compound  case  functional  remark  result
gas-phase ligand exchange between TiI4 and Al(CH3)3 to form Ti(CH3)I3 and Al(CH3)2I  -  PBE0-D3(BJ)//ωB97X-D3(BJ)  not checked against measurements  reaction enthalpy at 298 K -4.5 kJ/mol
Gd-doped tetragonal (P42/nmc) HfO<sub>2</sub> with Gd on 12.5% of cation sites and compensating vacancies on 3.12% of O sites  lattice-matched to the polar phase's (001) plane under 0% biaxial strain, own minimum-energy orientation, cation disorder from a single Hf<sub>28</sub>Gd<sub>4</sub>O<sub>62</sub> SQS  DFT (PBEsol)  not checked against measurements; the tetragonal cell is distorted, and is tetragonal only on average  mean optical permittivity 4.97
monolayer MoS<sub>2</sub> with F_S substitutions at a density of 5.7 nm⁻²  cell area 1.40 nm²  r²SCAN+rVV10  a rebuilt layer, which a real surface needn't reach  mean Bader charge (added F bonded to 3 Mo) -0.75 e; mean F-Mo bond length (added F bonded to 3 Mo) 2.242 Å
amorphous oxide with a metal composition of In:Ga:Zn = 2:1:3  O atom (bonded to 1 In, 2 Ga and 1 Zn at 1.83 to 2.30 Å), non-defective cell, melt-quench realization 1  LAK on r²SCAN geometries  such values missed their lab check; a learned potential made the glass  quadrupole coupling C_Q of ¹⁷O 3.48 MHz
Br atom loss from gaseous PFBr to form PF  -  B2GP-PLYP-D3(BJ)//ωB97X-D3(BJ)  not checked against measurements  bond dissociation energy at 0 K 2.78 eV
dissociative electron attachment to gas-phase HfF<sub>3</sub>(OH) producing HfF<sub>3</sub>⁻ and OH  -  ωB97M-V//ωB97X-D3(BJ)  not checked against measurements  thermochemical threshold energy at 0 K 4.56 eV
adsorbate-free CoSi<sub>2</sub>(111) cut to expose an intact Si-Co-Si sandwich layer  surface Si atom (bonded to 3 Co and 2 Si, and to Ta of the adsorbate; 0.1 Å above the adsorbate-free surface's top heavy atom) beside reacted Ta(NMe2)5 (split into C8H24N4Ta (on Co and Si) and C2H6N (on Si)), adsorbed at a surface density of 0.91 × 10¹⁴ per cm²  RPBE ΔSCF on r²SCAN+rVV10 geometries  its lab check passed, but had no case like this; other products may be lower  core-level Si 2p3/2 binding energy (from the Fermi level, calibrated to one measured line) 98.85 eV; core-level Si 2p3/2 binding-energy shift (relative to the substrate's own line) -0.64 eV
gas-phase reaction Ir(OAc)3 → Ir(OAc)2 + OAc  -  ωB97M-V//PBE0-D3(BJ)  not checked against measurements  bond dissociation enthalpy at 298 K 329.3 kJ/mol; Gibbs energy of reaction at 298 K and 1 bar 269 kJ/mol; Gibbs energy of reaction at 500 K and 1 bar 228 kJ/mol; Gibbs energy of reaction at 700 K and 1 bar 188 kJ/mol
gas-phase electron-impact dissociative ionization CH<sub>2</sub>CHO + e⁻ → CH<sub>2</sub>⁺ + HCO + 2e⁻  parent molecule: vinoxy radical  ωB97M-V//ωB97X-D3(BJ)  not checked against measurements  thermochemical threshold energy at 0 K 14.55 eV
the aqueous equilibrium [Ta(H3SiO4)(OH)4(H2O)] ⇌ [TaO(H3SiO4)(OH)3(H2O)]⁻ + H⁺  ligand, in any protonation state: silicate  PBE0-D3(BJ)/SMD//B3LYP-D4 with 12 explicit outer waters  the same calculation in ωB97M-V/SMD missed its lab check; the method's mean absolute error on like measurements is 2.2 log units  pKa at 25 °C 6.4
R3m phase of InGaZnO<sub>4</sub> with lutetium impurities occupying 6.25% of the zinc lattice sites (7.7×10²⁰ per cm³)  ordered uncharged dopants in a crystal with separate gallium and zinc layers, r2SCAN-optimized lattice of the undoped material, spin-orbit effects ignored  TASK on r²SCAN geometries  not checked against measurements  calculated band gap of the undoped host 2.672 eV
SiH2(NHtBu)2 adsorbed on bare Ge(100), with buckled dimers (p(2×2))  intact molecule, surface coverage 0.39 nm^-2  RPBE-D3//r²SCAN+rVV10  the same calculation in r2SCAN+rVV10 missed its lab check  adsorption energy (negative if bound) -0.88 eV